DFT results

[DFT-PBEsol] AlNiReLu (F-43m): elastic modulus C44 = 57.25 GPa, Poisson's ratio (Hill) = 0.361, longitudinal wave velocity of the polycrystalline aggregate = 4.234 km s⁻¹, polycrystalline transverse sound velocity = 1.974 km s⁻¹, elastic-constant Debye temperature TD = 265.9 K
[DFT-PBE] Rb2MgCaF6 (Fm-3m), neutral F vacancy, periodic cell with 30 atoms: total magnetization of the cell = 1.001 Bohr magnetons, maximum local spin moment = 0.056 Bohr magnetons